Calculations on a Ga atom (bonded to 4 O; to 5 O without the defect; 2.13 Å from the defect) at an O vacancy (charge +2; the missing O was bonded to 2 In, 1 Ga and 1 Zn; nearest metals Ga at 2.1 Å, In at 2.3 Å, Zn at 2.6 Å, In at 3.1 Å and Zn at 3.3 Å) in amorphous phase of In-Ga-Zn-O with 1:2:1 cation stoichiometry with r2SCAN (remark: such values missed their lab check; a learned potential made the glass) yield a ⁷¹Ga C_Q of -18.4 MHz and an electric field gradient asymmetry parameter of 0.84. With LAK on r2SCAN geometries, we obtain for a Ga atom (bonded to 4 O; 3.63 Å from the defect) at an O vacancy (charge 0; the missing O was bonded to 3 In and 1 Zn; nearest metals In at 1.9 Å, Zn at 1.9 Å, In at 2.1 Å, In at 3.2 Å and Zn at 3.5 Å) in amorphous phase of In-Ga-Zn-O with 3:2:1 cation stoichiometry (remark: such values missed their lab check; a learned potential made the glass; it may ionize in a larger cell; the sign means little, as η is near 1) a ⁷¹Ga C_Q of 10.7 MHz. With r2SCAN, we obtain for a Ga atom (neighbours O at 1.83, 1.86, 1.86 and 1.89 Å; nearest metal Ga at 3.16 Å; 3.61 Å from the defect) at interstitial H (charge +1; as a hydroxyl; nearest metals Ga at 2.5 Å, In at 2.7 Å, In at 2.7 Å, Ga at 2.8 Å and In at 3.1 Å) in amorphous In-Ga oxide (In:Ga = 1:1) (remark: such values missed their lab check; a learned potential made the glass) a ⁷¹Ga C_Q of -16.0 MHz and an electric field gradient asymmetry parameter of 0.63. With LAK on r2SCAN geometries, we obtain for a Ga atom (bonded to 4 O; 3.78 Å from the defect) at interstitial H (charge -1; as a hydroxyl; nearest metals Ga at 2.3 Å, Zn at 2.4 Å, Ga at 2.5 Å, Ga at 2.5 Å and Zn at 2.7 Å) in amorphous Ga-Zn-O with Ga:Zn = 2:1 (remark: such values missed their lab check; a learned potential made the glass; metals trap two of the electrons; includes a lasting rearrangement of the glass) a ⁷¹Ga C_Q of 16.9 MHz. With r2SCAN with semicore states, we obtain for a Ga atom (bonded to 4 O at 1.85 to 1.91 Å) in amorphous phase of In-Ga-Zn-O with 1:3:6 cation stoichiometry (pristine, quenched model 6) (remark: such values missed their lab check; a learned potential made the glass) a ⁷¹Ga C_Q of 30.4 MHz. With LAK on r2SCAN geometries, we obtain for a Ga atom (bonded to 5 O; 3.52 Å from the defect) at an O vacancy with one H 2.9 Å away (charge -1; as H on metal; the missing O was bonded to 3 Ga; the metals nearest to the vacant site are Ga at 1.6 Å, Ga at 1.6 Å, Ga at 2.1 Å, Ga at 3.4 Å and Ga at 3.4 Å) in amorphous Ga-Zn-O with Ga:Zn = 5:1 (remark: such values missed their lab check; a learned potential made the glass; metals trap two of the electrons) a ⁷¹Ga C_Q of -8.4 MHz. Calculations on a Ga atom (neighbours O at 1.89, 1.91, 1.94 and 2.05 Å; H at 1.65 Å; nearest metal In at 3.15 Å; 1.65 Å from the defect) at an O vacancy holding two H (charge 0; as two H on metals; the missing O was bonded to 3 In and 1 Ga; nearest metals Ga at 2.1 Å, In at 2.2 Å, In at 2.2 Å, In at 2.3 Å and In at 3.6 Å) in amorphous In-Ga oxide (In:Ga = 3:1) with r2SCAN (remark: such values missed their lab check; a learned potential made the glass) yield a ⁷¹Ga C_Q of -17.8 MHz and an electric field gradient asymmetry parameter of 0.79. Calculations on a Ga atom (bonded to 5 O; 2.47 Å from the defect) at interstitial H (charge +1; as a hydroxyl; nearest metals Ga at 2.2 Å, Ga at 2.5 Å, In at 2.7 Å, In at 2.8 Å and Ga at 2.8 Å) in amorphous In-Ga-O with In:Ga = 2:1 with LAK on r2SCAN geometries (remark: such values missed their lab check; a learned potential made the glass) yield a ⁷¹Ga C_Q of 20.8 MHz. With r2SCAN with semicore states, we obtain for a Ga atom (bonded to 5 O at 1.90 to 2.00 Å) in amorphous In-Ga oxide (In:Ga = 1:2) (defect-free, quenched sample 3) (remark: such values missed their lab check; a learned potential made the glass) a ⁷¹Ga C_Q of 15.1 MHz. With LAK on r2SCAN geometries, we obtain for a Ga atom (bonded to 4 O; 3.86 Å from the defect) at interstitial H (charge -1; as H on metal; nearest metals Zn at 1.6 Å, Zn at 1.6 Å, Ga at 2.7 Å, Ga at 3.0 Å and Ga at 3.4 Å) in amorphous Ga-Zn-O with Ga:Zn = 1:1 (remark: such values missed their lab check; a learned potential made the glass; usually not the lowest form at this charge; includes a lasting rearrangement of the glass) a ⁷¹Ga C_Q of 8.0 MHz. Calculations on a Ga atom (with a share of the trapped electrons; neighbours O at 1.90, 1.91 and 1.92 Å; H at 2.17 Å; nearest metal Ga at 2.38 Å; 1.44 Å from the defect) at an O vacancy holding one H (charge -1; as H on metal; the missing O was bonded to 1 In and 2 Ga; nearest metals Ga at 1.4 Å, Ga at 1.6 Å, In at 2.4 Å, Ga at 2.8 Å and Ga at 3.4 Å) in amorphous In-Ga-O with In:Ga = 1:5 with r2SCAN (remark: such values missed their lab check; a learned potential made the glass; metals trap two of the electrons, and in HSE06 such forms are almost never as stable as charge +1) yield a ⁷¹Ga C_Q of -27.5 MHz and an electric field gradient asymmetry parameter of 0.32. With LAK on r2SCAN geometries, we obtain for a Ga atom (bonded to 4 O at 1.80 to 1.94 Å) in amorphous phase of In-Ga-Zn-O with 1:4:1 cation stoichiometry (pristine, quenched model 7) (remark: such values missed their lab check; a learned potential made the glass) a ⁷¹Ga C_Q of -24.2 MHz.